HSE06 on r2SCAN+rVV10 geometries run on unsupported (001) nanosheet comprising 5 cationic layers of orthorhombic Pca21-ZrO2, without surface passivation, polar axis along [001], surfaces designated by the film's polarization as cut (remark: not checked against measurements; the film left that phase as it relaxed, and what it became depends on the search; the k-mesh can miss a band edge) finished: ionization energy I at the face with positive polarization charge = 7.68 eV, ionization potential (IP) of the negative polar face = 7.97 eV, electron affinity of the positive polar surface = 3.02 eV, electron affinity (negative polarization face) = 3.30 eV, computed Eg (counting any surface states) = 4.67 eV
r2SCAN+rVV10 run on t-HfO2 (001) slab in vacuum (P42/nmc, 6 cation layers), Miller indices refer to a 3.6 × 3.6 × 5.2 Å cell, 2 O per 25 Å² cell on each surface replaced by 2 F each (remark: not checked against measurements; it may have no barrier to the lower form; only metastable; the k-mesh can miss a band edge) finished: two-surface average ionization energy (IE) = 8.26 eV, mean electron affinity of the two faces = 3.67 eV, computed Eg (counting any surface states) = 4.59 eV